The reaction C3H9Si* + H2 → C3H10Si + H* at a full inhibitor layer of hexamethyldisilazane (bound by SiMe3(NHSiMe3) + H* → SiC3H9* + SiC3H11N; 2.8 per nm²) on amorphous SiO2 with 4.1 OH per nm² (1.45 nm² cell) was studied in HSE06-D3(BJ)//r2SCAN+rVV10 (remark: r2SCAN+rVV10 missed its lab check on layers' densities and losses; one patch of a glass that a learned potential made; the slab has a lower form), where its activation barrier (from the adsorbed state) equals 2.49 eV, its transition-state energy (relative to the separated reactants) equals 2.45 eV, its reaction energy (from the separated reactants to the adsorbed products) equals 0.74 eV, its reaction energy (from the separated reactants to the separated products) equals 1.21 eV and its desorption energy of the gaseous product equals 0.47 eV.

The reaction NH2* → NH* + H* (ligand's decomposition on a metal; following NH3 → NH2* + H) on bare Ru(0001) (1.01 nm² cell) was studied in RPBE//r2SCAN+rVV10, where its activation barrier equals 0.78 eV and its reverse barrier equals 1.28 eV.

Within rev-vdW-DF2//r2SCAN+rVV10, the etch step (*Si)(*SiH)2SiH + CF2(g) → (*SiH)2SiH-CF2-*Si (CF2 inserting into the Si-Si back bond) on Si(110) with a single hydrogen atom chemisorbed on each first-layer silicon atom (1.25 nm² surface cell) (remark: r2SCAN+rVV10 missed its lab check on barriers) is found to have an activation barrier (from the adsorbed state) of 1.32 eV, a transition-state energy (relative to the separated reactants) of 1.17 eV, a reverse barrier of 2.36 eV and an overall barrier (largest rise from any state to a later one) of 1.32 eV.

Within r2SCAN+rVV10, the reaction Mo(C6H6)2 → C12H11Mo* + H* (by C-H scission, on the surface's metal atoms) at a full inhibitor layer of acetic acid (bound by AcOH → C2H3O2* + ½ H2; 5.6 per nm²) on bare TiN(100) slab (1.78 nm² supercell) (remark: not checked against measurements; from a constrained structure, not a true saddle) is found to have an activation barrier (from the adsorbed state) of 4.56 eV.

Within RPBE//r2SCAN+rVV10, the reaction AsH3(g) → AsH2* + H* (dissociative adsorption; AsH2 goes to the Si atom and H to the C atom) at the two atoms of one dimer (bare Si and bare C) on clean Si(001)-(2×1) surface (2.36 nm² surface cell) (remark: r2SCAN+rVV10 missed its lab check on barriers) is found to have an activation barrier (from the adsorbed state) of 0.60 eV, a transition-state energy (relative to the separated reactants) of 0.41 eV and a reverse barrier of 2.44 eV.

Within optB88-vdW//r2SCAN+rVV10, the reaction [CH3S]* + MoCl5 → Cl* + [CH3S]MoCl4 at a full inhibitor layer of methanethiol (bound by MeSH → CH3S* + ½ H2; 7.8 per nm²) on bare Mo(110) (1.54 nm² cell) (remark: not checked against measurements; from a constrained structure, not a true saddle; the adsorbed precursor is ionized, so this holds only at about one per cell) is found to have an activation barrier (from the adsorbed state) of 2.09 eV.

The reaction AsH2C(CH3)3(g) → AsHC(CH3)3* + H* (dissociative adsorption) at the two atoms of one dimer (bare Ge and bare Ge) on clean Si(001)-2×1 (2.36 nm² cell) was studied in rev-vdW-DF2//r2SCAN+rVV10 (remark: r2SCAN+rVV10 missed its lab check on barriers), where its activation barrier (from the adsorbed state) equals 0.77 eV, its transition-state energy (relative to the separated reactants) equals -0.45 eV and its reverse barrier equals 1.19 eV.

The etch step *WO2 + *F → WO2F(g) (the W is an adatom, and takes F from the terrace) on W(110) with 3.5 F per nm² on its terrace (1.13 nm² cell) was studied in RPBE//r2SCAN+rVV10 (remark: not checked against measurements; a higher saddle may lie on the way), where its activation barrier equals 0.99 eV and its reverse barrier (from the adsorbed products) equals 1.26 eV.

The reaction Al(CH3)3(g) + H* → Al(CH3)2* + CH4(g) (exchange with a surface group; the molecule's C atom bonds to the surface group's H atom, and the rest of the molecule stays on the surface) at a surface N atom on H-terminated AlN(0001̄) (three-quarters of the surface atoms H-terminated, A = 1.00 nm² per cell) was studied in HSE06-D3(BJ)//r2SCAN+rVV10 (remark: not checked against measurements), where its activation barrier (from the adsorbed state) equals 1.42 eV, its transition-state energy (relative to the separated reactants) equals -1.05 eV and its reverse barrier (from the adsorbed products) equals 1.04 eV.

The reaction OH* → O* + H* (decomposition of an adsorbed fragment; the group's H moves to a surface N atom that is three or more bonds from its site, and its O atom bonds to a surface Ga atom that is two bonds from its site) at two bonded surface atoms (Ga-OH and N-H) on otherwise bare GaN(101̄0) (1.32 nm² surface cell) was studied in HSE06-D3(BJ)//r2SCAN+rVV10 (remark: r2SCAN+rVV10 missed its lab check on barriers), where its activation barrier equals 1.57 eV and its reverse barrier equals 0.66 eV.

Within rev-vdW-DF2//r2SCAN+rVV10, the reaction C2H5O* + H2 → EtOH + H* at a full inhibitor layer of ethanol (bound by EtOH + OH* → C2H5O* + H2O; 4.1 per nm²) on a-TiO₂ slab with 4.1 surface OH per nm² (1.46 nm² supercell) (remark: r2SCAN+rVV10 missed its lab check on layers' densities and losses; one patch of a glass that a learned potential made) is found to have an activation barrier (from the adsorbed state) of 1.42 eV, a transition-state energy (relative to the separated reactants) of 1.34 eV, a reaction energy (from the separated reactants to the adsorbed products) of 1.17 eV, a reaction energy (from the separated reactants to the separated products) of 1.52 eV and a desorption energy of the gaseous product of 0.36 eV.

The reaction N-H* + Ta(NMe2)5 → N-Ta(NMe2)4* + HNMe2 (Ta(NMe2)5 = pentakis(dimethylamido)tantalum) on non-crystalline Si₃N₄ with 4.3 surface NH₂ and 4.3 surface NH per square nanometer (1.16 nm² supercell) was studied in r2SCAN+rVV10 (remark: this method missed its lab check on barriers; its edge-sharing tetrahedra may be unusually reactive; one patch of a glass that a learned potential made; the slab has a lower form), where its activation barrier (from the adsorbed state) equals 0.65 eV and its transition-state energy (relative to the separated reactants) equals -0.40 eV.

Within rev-vdW-DF2//r2SCAN+rVV10, the reaction O-H* + SiMe3(NC4H8) → O-SiMe3* + pyrrolidine (first ligand exchange) on hydroxylated monoclinic HfO₂(1̄11) with 2.3 terminal and 2.3 bridging OH/nm² (1.31 nm² surface cell) (remark: r2SCAN+rVV10 missed its lab check on barriers; a lower path may exist; the barrier may be largely the molecule's release from another site) is found to have an activation barrier (from the adsorbed state) of 0.91 eV, a transition-state energy (relative to the separated reactants) of -0.16 eV, a reverse barrier (from the adsorbed products) of 1.13 eV and an overall barrier (largest rise from any state to a later one, desorption included) of 0.91 eV.

Within optB88-vdW//r2SCAN+rVV10, the reaction RuO4 → RuO4* (between the inhibitors) at a full inhibitor layer of butanoic acid (bound by nPrCOOH → C4H7O2* + ½ H2; 6.1 per nm²) on clean Cu(111) surface (1.48 nm² supercell) (remark: not checked against measurements; the adsorbed precursor is ionized, so this holds only at about one per cell; the inhibitors move aside, over an unknown barrier; the top may be a constrained point on the way into the layer) is found to have an activation barrier (from the adsorbed state) of 1.77 eV.